Computed values

DD-PBE0 on HSE06 geometries predicts that the complex formed by a Fe atom occupying a Ga lattice site and a Be atom occupying a Ga lattice site in wurtzite GaN (charge 0, spin 3, about C1 symmetry, nucleus: Ga with 4 N at 1.93 to 1.95 Å, 5.52 Å from the atom with the most spin) (remark: a state with opposed spins is lower; not HSE06's ground state) has a C_Q(⁶⁹Ga) of 14.1 MHz and a net spin within the atom's Voronoi cell of -0.005 electrons.